K on W's site in amorphous W2C (mean over sites) was studied in PBEsol on r²SCAN geometries (remark: not checked against measurements; a learned potential made the glass; some hops differ from the host atom's; only 1 site gave a value; sites were chosen for an easy hop of the host's atom), where its binding energy to a neighboring W vacancy (positive = attractive) equals 1.01 eV.

Within BEEF-vdW on rev-vdW-DF2 geometries, an ordered monolayer of the amine C18H39N (R-NH2 → RNH2*, R = octadecyl) on pristine (110) surface of rutile TiO2 (remark: this kind of calculation missed its lab check; sensitive to the slab's thickness; at one density or more, not every molecule is bonded to the surface) is found to have a surface density that minimises the energy per adsorbed molecule (2.61, 3.49 and 5.23 compared) of 2.61 molecules/nm².

Within HSE06-D3(BJ)//r²SCAN+rVV10, the etch step (*Ge)(*GeH)2Ge(CH3) + HCl(g) → (*Ge)(*GeH)GeCl(CH3) + *GeH2 (HCl breaking the Ge-Ge chain bond) on Ge(110):H (1 H per top Ge) (computational cell spanning 1.36 nm² in the surface plane) (remark: r2SCAN+rVV10 missed its lab check on barriers; a lower path may exist) is found to have an activation energy from the adsorbed state of 1.91 eV, an E(TS) − E(separated reactants) of 1.74 eV, a reverse barrier of 0.33 eV and an overall barrier height (largest energy of any state relative to any preceding state) of 1.91 eV.

Within r²SCAN molecular dynamics, the recoil ejection of SiF(OH) from the surface of SiO2(0001) (α-quartz) slab with a bare, siloxane-closed surface and 3.5 HF per nm² added (19.79 eV recoil of SiF(OH) as a whole along the outward surface normal, 2 Si-O bonds to the surface, Si 2.08 Å below the highest atom, 1.44 nm² cell, 0 K, single trajectory, departing fragment = kicked atoms plus any ligands still attached, minus any atoms that broke away) is found to have a magnetization inside the outgoing fragment's atomic spheres at 184.09 fs of 0.00 Bohr magnetons.

a β-Ga2O3 film (C2/m phase, (100) orientation, free-standing, 6 cation layers) (Miller indices for a 12.2 × 3.0 × 5.8 Å cell, 2×1 supercell, unpassivated, 2 Zn_Ga + 1 V_O per 35 Å² cell, dopants in the subsurface cation layer) was studied in r²SCAN on r²SCAN+rVV10 geometries (remark: the same calculation in r2SCAN+rVV10 missed its lab check), where its segregation energy from the film center, negative if favorable equals -0.042 eV per Zn.

HF* + O* → OH* + F* on Rh(100) was studied in harmonic transition-state theory on optB88-vdW//rev-vdW-DF2 (remark: the same calculation in rev-vdW-DF2 missed its lab check on barriers; a lower minimum than the products' lies just after the saddle; the saddle is mainly another motion than the bond's breaking), where its common logarithm of the rate constant of the back reaction in s⁻¹ per site, at 300 °C and unit coverages equals 9.2.

Within r²SCAN ΔSCF on r²SCAN+rVV10 geometries, a C atom (in CH2O; bonded to 2 H and O, and to Si of the surface) of reacted HCHO (inserted into a surface Si-Si bond) on dimerized Si(100) (2×1) fully covered by OH/H pairs, one per dimer, with the OH groups in line along one side of the row (at a coverage of 0.85/nm²) (remark: not checked against measurements; the surface is metastable, as it has a lower form; other products may be lower) is found to have a C 1s XPS chemical shift vs. the C atom bonded to 2 H and O in the free HCHO molecule of -4.45 eV, an initial-state part of the C 1s binding-energy shift relative to C bonded to 2 H and O in gas-phase HCHO of -1.18 eV and a screening (final-state) component of the C 1s XPS shift relative to C bonded to 2 H and O in free HCHO molecules of -3.27 eV.

Within r²SCAN on r²SCAN+rVV10 geometries, intact adsorbed SiMe2(NMe2)2 on clean Al(111) (at a coverage of 0.91/nm²) is found to have a Φ (with adsorbate) of 2.69 eV.